Simulation summary

P4/mmm PdHg(101) on Pnma SrSnO3(010) by r2SCAN+rVV10 (remark: this method failed a lab check: work of separation) -> work of separation 1.12 J m-2
Im-3m Ir3Ge7(110) on I4/mcm CuAl2(211) by r2SCAN+rVV10 -> work of separation 2.78 J m-2, shortest film–substrate distance 2.41 Å, work function of Ir3Ge7 minus that of CuAl2 0.56 eV
Mo(110) on SrVO3(110) (cubic perovskite structure) by r2SCAN+rVV10 -> work of separation 2.27 J m-2, Wad (capped at 2γ_metal) 2.27 J m-2, equilibrium contact angle 109 degrees, interfacial distance 1.37 Å
Au (111) in contact with PdCoO2 (01−12) by r2SCAN+rVV10 -> work of separation 1.44 J m-2, Wad (capped at 2γ_metal) 1.44 J m-2, equilibrium contact angle 80 degrees, interfacial distance 2.10 Å
HfSi (110) [Pnma] on a MnSe (100) [Fm-3m] substrate by r2SCAN+rVV10 (remark: this method failed a lab check: work of separation) -> work of separation 1.07 J m-2
CaF2 (110) [Fm-3m] on a Sr3BiN (110) [Pm-3m] substrate by r2SCAN+rVV10 -> work of separation 0.66 J m-2, shortest film–substrate distance 2.50 Å, interface dipole potential -0.33 eV
Pd (001) in contact with corundum-type Ga2O3 (0001) by r2SCAN+rVV10 (remark: this method failed a lab check: a work of adhesion's change between two substrates) -> work of separation 1.49 J m-2, Wad (capped at 2γ_metal) 1.49 J m-2, equilibrium contact angle 107 degrees
Sb2Te (0001) [P-3m1] on a LaB6 (111) [Pm-3m] substrate by r2SCAN+rVV10 -> work of separation 0.58 J m-2, shortest film–substrate distance 2.37 Å, work function of Sb2Te minus that of LaB6 0.74 eV